DFT results

the gas-phase reaction CH2CCHCHCHCCH → CHCCHCCHCCH + H2 by PBE0-D3(BJ) => modulus of the imaginary harmonic frequency of the transition structure 1134 cm⁻¹, shortest C-H distance in the transition state (breaking bond) 1.575 Å, longest C-H distance in the transition state (breaking bond) 1.600 Å, length of the forming H-H bond at the TS 0.918 Å
the reaction Ni(tmeda)Cl* → Ni(tmeda)* + Cl* on Si-terminated NiSi2(111), tmeda: tetramethylethylenediamine by rev-vdW-DF2 => TS imaginary mode frequency with a frozen slab (absolute value) 64 cm⁻¹, ΔE_ZPE‡ for the forward reaction -0.01 eV